When Al2Ni3PdZr2 [P3m1, #156] is calculated with hybrid DFT (HSE06), the average DOS within approximately ±0.4 eV of the Fermi level is 0.472 states/eV per atom. We ran rVV10 on ZrSe3 (zirconium triselenide) [P21/m, #11] (remark: doubtful: the average over energy may be far from the value at the Fermi level itself, and can even change the other way) and found that its average DOS within approximately ±0.4 eV of the Fermi level is 0.115 states/eV per atom.